Computed values

HgSbS3 in P-1 by MACE-MPA-0+D3(BJ) (machine-learned potential) (remark: without LO-TO splitting) → ω_max(Γ) 377 cm⁻¹
4H-tin disulfide, sheet, 3-layer slab by rSCAN → CBM depth below vacuum 5.4 eV; vs experiment: SnS2 (P-3m1): electron affinity = 4.24 eV
FeSi, (10-10) film, about 7 Å thick by PBE → lattice parameter a 2.753 Å, lattice parameter b 7.035 Å, avg. NN distance r_NN 2.334 Å, out-of-plane distance between the outermost atoms 6.265 Å
(11-20)-oriented ordered Ge0.25Si0.75 surface in P3m1, No. 156, film thickness: 5.8 Å, termination: H by PBE0@PBE → CBM depth below vacuum 2.4 eV
(11-20)-oriented CuAgCl2 surface in P3m1, No. 156, film thickness 5.9 Å by HSE06 → VBM depth below vacuum 6.8 eV
ZnMnTe2 in R3m, No. 160, neutral tellurium-on-manganese antisite defect, 28-atom simulation cell by PBEsol (remark: not the ground state) → average outward displacement of the defect's nearest neighbors 0.277 Å, max. displacement of host atoms 1.256 Å
In2GaSe3 in Cm by PET-OMat-S+D3(BJ) (machine-learned potential) → wavenumber of the lowest-lying optical phonon at the Brillouin zone centre (negative if imaginary) 39.66 cm⁻¹
ordered Hf0.4Ti0.6N in I4/mmm, No. 139 by r2SCAN → lattice parameter a 3.096 Å, lattice parameter c 21.83 Å